DD-PBE0 on HSE06 geometries run on diamond cubic silicon (space group Fd-3m, cubic), complex formed by an interstitial H atom and a Ge substitutional, charge 0, spin 1/2, about C3v symmetry, nucleus: Si with 4 Si at 2.34 to 2.36 Å, 5.66 Å from the atom with the most spin, mean of 3 alike (remark: this charge is never the stable one; probably depends on the cell's size; the isotropic part lacks core polarization) finished: Fermi-contact hyperfine coupling a for silicon-29 = -29.1 MHz, ²⁹Si anisotropic HFCC A_aniso (A∥ = A_iso + 2A_aniso) = -0.91 MHz